[r2SCAN+rVV10 on rescaled r2SCAN geometries] hexagonal titanium diboride in P6/mmm, bound Cl–vacancy pair, with the vacancy on the Ti site,, Cl with 6 B and 2 Ti neighbors (remark: not checked against measurements): binding energy of interstitial Cl to the vacancy (positive if they attract, without zero-point energy) = 6.86 eV, binding energy of interstitial Cl to the vacancy (positive if they attract, with zero-point energy from r2SCAN) = 6.91 eV
[RPBE on rescaled r2SCAN geometries] orthorhombic iridium monosilicide in Pnma, bound Cl–vacancy pair, with the vacancy on the Si site,, Cl with 6 Ir and 2 Si neighbors (remark: not checked against measurements; the small cell strains the interstitial, raising its energy): binding energy of interstitial Cl to the vacancy (positive if they attract, without zero-point energy) = 4.19 eV, binding energy of interstitial Cl to the vacancy (positive if they attract, with zero-point energy from r2SCAN) = 4.22 eV
[r2SCAN+rVV10 on rescaled r2SCAN geometries] MoSi2 in I4/mmm, Cl trapped at a vacancy of Si, Cl next to 5 Mo and 9 Si (remark: not checked against measurements): binding energy of interstitial Cl to the vacancy (positive if they attract, without zero-point energy) = 7.07 eV, binding energy of interstitial Cl to the vacancy (positive if they attract, with zero-point energy from r2SCAN) = 7.09 eV
[r2SCAN+rVV10 on rescaled r2SCAN geometries] tetragonal TiAlN2 in I41/amd, bound Cl–vacancy pair, with the vacancy on the Al site,, Cl with 6 N, 3 Ti and 1 Al nearest neighbours, one Ti moved onto an Al site (Ti_Al antisite) (remark: not checked against measurements; the small cell strains the interstitial, raising its energy; the lone vacancy reconstructs, with one Ti atom moved from its own site to a site of Al): binding energy of interstitial Cl to the vacancy (positive if they attract, without zero-point energy) = 1.73 eV, binding energy of interstitial Cl to the vacancy (positive if they attract, with zero-point energy from r2SCAN) = 1.73 eV